Simulation summary

PET-MAD-S 1.6 (machine-learned potential) run on ZrAgZn (P-62m) finished: energy of formation = -0.14 eV per atom
SevenNet-0 (machine-learned potential) run on Sc3Ru4Sb (R-3m) finished: energy of formation = -0.59 eV per atom
DFT-PBEsol run on BeCd3SeTe3 (Amm2) finished: energy of formation = -0.39 eV per atom
r²SCAN+rVV10 run on HfNi4Hg (F-43m) finished: energy of formation = -0.33 eV per atom
AM05 run on TiNbPd4 (C2/m) (remark: doubtful: it includes the strain energy of another functional's geometry) finished: energy of formation = -0.53 eV per atom
DFT (r2SCAN) run on Sn2HgSeTe2 (I4/mmm) finished: energy of formation = -0.21 eV per atom
HSE06+D3(BJ) run on Re3S4Se2 (P3m1) (remark: doubtful: it includes the strain energy of another functional's geometry) finished: energy of formation = -0.25 eV per atom
hybrid DFT (HSE06) run on W2CoPd2Si4 (P3m1) finished: energy of formation = 0.18 eV per atom
MACE-MPA-0 (machine-learned potential) run on Cr2GaN (R-3m) finished: energy of formation = -0.34 eV per atom
DFT (r2SCAN) run on K2TeF2Cl4 (I4/mmm) finished: energy of formation = -1.79 eV per atom
PET-OMat-S (machine-learned potential) run on ScCsSe2 (R-3m) finished: energy of formation = -1.57 eV per atom
MACE-MPA-0 (machine-learned potential) run on RuPd2NiSi4 (Pm) finished: energy of formation = -0.54 eV per atom
DFT-PBEsol run on Ti5VFe6 (Immm) finished: energy of formation = -0.42 eV per atom
HSE06+D3(BJ) run on TaPtS2Se2 (P2/m) (remark: doubtful: it includes the strain energy of another functional's geometry) finished: energy of formation = -0.61 eV per atom
optPBE-vdW run on Ga3Al3As2Sb4 (P3m1) finished: energy of formation = -0.22 eV per atom
MS0 run on NaAlW2O8 (sodium aluminum tungstate) (P-3m1) finished: energy of formation = -2.41 eV per atom